Simulation summary

formula	space group	case	method	remark	result
Lu2AlNbO7	Cm	neutral V_Lu defect, 33-atom cell	r2SCAN	doubtful: two programs disagree under PBEsol	total spin moment ms of the cell 3 Bohr magnetons
Sr2VInAl2S8	P-42m	-	LDA	doubtful: it includes the strain energy of another functional's geometry	formation energy per atom -1.32 eV/atom
Mg4ScZn5	P4/mmm	neutral V_Sc defect, 40-atom cell, from the pure elements	r2SCAN	doubtful	formation energy E_f 1.67 eV
VMoGe4	Cmmm	-	MS2	-	density of states within about 0.4 eV of the Fermi energy 0.385 states/eV per atom
Ca2BN2F	Pnma	Ni_B defect, 1 in 8	r2SCAN	-	ΔE_sub 5.03 eV
V3Si4Ge2	C2	-	PBEsol	-	formation energy per atom -0.45 eV/atom
PdIn6	P4/mmm	neutral V_In defect (site 2 of 3), 28-atom cell, Pd-rich	r2SCAN	doubtful	formation energy E_f 0.17 eV
MoNiAl10	R-3	-	vdW-DF	-	density of states within about 0.4 eV of the Fermi energy 0.497 states/eV per atom